Computed values

## Fm-3m NiSi2(110) on Pn-3m Ag2O(110)
r²SCAN+rVV10 with HSE06 band edges results
remark: this method failed a lab check: a barrier's change between two metals on one substrate
Schottky barrier to the conduction band: 0.270 eV
Schottky barrier to the valence band: 0.761 eV

## Ge(110)/ZnCr2O4(110) interface, fit 2
r²SCAN+rVV10 results
work of separation W_sep: 1.49 J/m²
closest atomic contact across the interface: 1.85 Å
interface dipole (ID): -0.00492 eV

## Na2O(111) with a MoP(10-10) overlayer
r²SCAN+rVV10 with HSE06 band edges results
remark: this method failed a lab check: a barrier's change between two metals on one substrate
Schottky barrier to the conduction band: 2.74 eV
Schottky barrier to the valence band: 0.852 eV

## Ba3In2O6(001)/hexagonal MoTe2(0001)
r²SCAN+rVV10 with HSE06 band edges results
VBM of Ba3In2O6 relative to MoTe2: -0.469 eV
CBM of Ba3In2O6 relative to MoTe2: 0.439 eV

## SiSe2(010) with an Al(100) overlayer
r²SCAN+rVV10 with HSE06 band edges results
remark: this method failed a lab check: a barrier's change between two metals on one substrate
Schottky barrier to the conduction band: 0.595 eV
Schottky barrier to the valence band: 2.06 eV

## monolayer ZrS3 in contact with Ti(10-11)
r²SCAN+rVV10 results
remark: the sheet didn't stay whole
unrelaxed work of separation W_sep: 6.76 J/m²
out-of-plane spacing between the 2D layer and the electrode: 1.45 Å
contact work function: 4.07 eV
sheet-induced vacuum level shift: 0.640 eV

## NaCl(100)/ErNiSb(100)
r²SCAN+rVV10 with HSE06 band edges results
remark: 4f levels left out
VBM of NaCl relative to ErNiSb: -5.12 eV
CBM of NaCl relative to ErNiSb: 1.17 eV

## Ni(100)/NaTmS2(10-14) interface
r²SCAN+rVV10 results
remark: this method failed a lab check: work of separation
work of separation W_sep: 1.65 J/m²